[SCAN+rVV10] orthorhombic CsSnBr3 in Pnma: formation energy from the elements = -1.51 eV per atom
[HSE06 hybrid DFT] Au2As in No. 71 (remark: doubtful: it includes the strain energy of another functional's geometry): formation energy from the elements = 0.21 eV per atom
[DFT (PBEsol)] NiAsTe in No. 31: formation energy from the elements = -0.24 eV per atom
[HSE06 hybrid DFT] Ba2Pb3SnS6 in No. 5: formation energy from the elements = -1.11 eV per atom
[DFT-LDA] Ti2Ge3C5 in No. 160 (remark: doubtful: it includes the strain energy of another functional's geometry): formation energy from the elements = 0.23 eV per atom
[OFR2] MgLu2Ag in No. 225: formation energy from the elements = -0.12 eV per atom
[HSE06 hybrid DFT] Ti2In2N in R-3m: formation energy from the elements = -0.88 eV per atom
[DFT (PBEsol)] Bi2AsSe2 in No. 12: formation energy from the elements = -0.22 eV per atom
[BEEF-vdW] YLuInF7 in Amm2 (remark: doubtful: it includes the strain energy of another functional's geometry): formation energy from the elements = -3.74 eV per atom
[SCAN+rVV10] K2Li4LaAcAs4 in No. 12 (remark: doubtful: it includes the strain energy of another functional's geometry): formation energy from the elements = -1.05 eV per atom
[MACE-MPA-0 (machine-learned potential)] MgLa2GeO6 in No. 12: formation energy from the elements = -3.00 eV per atom
[TM] Al4B2As3Sb3 in No. 156: formation energy from the elements = 0.24 eV per atom
[HSE06 hybrid DFT] delafossite silver aluminate in No. 166: formation energy from the elements = -2.07 eV per atom
[DFT (PBEsol)] Sn3Pb2S2Se3 in Imm2: formation energy from the elements = -0.49 eV per atom
[TM] SnHgS2 in No. 5: formation energy from the elements = -0.29 eV per atom
[PET-MAD-S 1.6 (machine-learned potential)] Cu2ZnTiS4 in No. 121: formation energy from the elements = -0.93 eV per atom
[PET-OMAD-S (machine-learned potential)] In2BP3 in I-4m2: formation energy from the elements = 0.04 eV per atom
[r2SCAN meta-GGA] Sr2TeF2 in I4/mmm: formation energy from the elements = -3.36 eV per atom
[DFT (PBEsol)] HfCr5Ga2 in No. 115: formation energy from the elements = 0.02 eV per atom
[DFT (PBEsol)] CuSnBiTe in R3m: formation energy from the elements = 0.03 eV per atom
[r2SCAN meta-GGA] TiAlSi in No. 189: formation energy from the elements = -0.45 eV per atom
[DFT-LDA] CdAl4O7 in No. 15: formation energy from the elements = -3.03 eV per atom
[PET-OMat-S (machine-learned potential)] PdNi2Sn in P4/mmm: formation energy from the elements = -0.26 eV per atom
[rVV10] InSeI in C2/m (remark: doubtful: it relaxed to a cell whose proportions differ from the given one's by over 8%): formation energy from the elements = -0.65 eV per atom